First-principles data

## InPdPt (C2/m)
HSE results
lowest optical phonon at the zone centre (negative if imaginary): 71.20 cm⁻¹

## Hf2ScN3 (Immm)
GGA-PBEsol results
lowest optical phonon at the zone centre (negative if imaginary): 139.1 cm⁻¹
electron-phonon coupling constant λ: 0.478
electrons' mean free path at 300 K: 9.057 nm

## AlIn4N2As3 (R3m)
r²SCAN results
lowest optical phonon at the zone centre (negative if imaginary): -30.98 cm⁻¹

## ZrMg2O4 (Imma)
r²SCAN results
lowest optical phonon at the zone centre (negative if imaginary): 96.17 cm⁻¹
mean electronic relative permittivity: 3.444
long-wavelength refractive index (mean over directions): 1.856

## Ga2Fr2P2O (C2/m)
GGA-PBEsol results
lowest optical phonon at the zone centre (negative if imaginary): 39.54 cm⁻¹

## ZnCuAs (P6_3mc), (11-20) plane strained biaxially by +2.4%, remaining dimensions unchanged
GGA-PBEsol results
lowest optical phonon at the zone centre (negative if imaginary): 34.40 cm⁻¹

## LaInCN2O2 (P3m1), on the lattice of LaYCN2O2
GGA-PBEsol results
lowest optical phonon at the zone centre (negative if imaginary): 78.23 cm⁻¹
mean electronic relative permittivity: 4.944
long-wavelength refractive index (mean over directions): 2.223
birefringence (extraordinary less ordinary index): 0.365

## LaPd2Au (P4/mmm)
r²SCAN results
lowest optical phonon at the zone centre (negative if imaginary): 68.83 cm⁻¹